First-principles data

When Rb2KCs3S6 (Imm2) is calculated with LDA (remark: doubtful: it includes the strain energy of another functional's geometry), the ΔHf is -1.04 eV per atom.
We ran rMS-RPBEl on Au2SnBi (P-6m2) (remark: doubtful: it includes the strain energy of another functional's geometry) and found that its energy difference ΔE with respect to the Cm phase is 17.22 meV per atom.
We ran WC on Cu9NiPt2 (Cmmm) ((001)-plane biaxial strain: +4.5%) and found that its electronic density of states near the Fermi level (within about 0.4 eV) is 0.527 states/eV per atom.
We ran r2SCAN+rVV10 on Mg2MnBr6 (R-3) and found that its calculated E_gap is 3.32 eV.
We ran PBEsol on Pt6Ba2Si (C2/m) (lattice fixed to that of Ca2Pt6Si) and found that its ⟨dNN⟩ is 2.549 Å and its average Ba-site bond length (17 nearest neighbors) is 3.229 Å.
We ran HSE06 on HfMnRhGe (F-43m) and found that its polycrystalline Poisson's ratio ν (Hill average) is 0.274, its polycrystalline longitudinal sound velocity is 5.469 km/s, its transverse wave speed cT in a polycrystalline solid is 3.050 km/s and its θD from the mean sound velocity is 415.4 K.
We ran HSE06 on Ti2Ta (Fd-3m) and found that its calculated E_gap is 0.00 eV.
When alpha-tetrathiafulvalene (C6H4S4) ((001)-plane biaxial strain: +1.5%) is calculated with r2SCAN+D4, the calculated E_gap is 1.51 eV.